| Crystal | Symmetry | Functional | Bulk modulus [GPa] |
|---|---|---|---|
| B3NP2 | Imm2 | PBEsol | 207 |
| Ba2SeH2 | I4/mmm | PBEsol | 38 |